crystal	system	theory	remark	net charge on the attacked La by Bader partitioning [e]	Bader charge on the leaving O atom [e]
a-La2Hf2O7	reaction La-O + HF → La-F + H-O of one molecule with one La-O bond, one typical bond of length 2.58 Å, attacked La linked to 9 O, leaving O linked to 2 Hf and 2 La making 92°, 98° and 140° with the bond, clean site before exposure	r2SCAN+rVV10	a learned potential made the glass	2.21	-1.34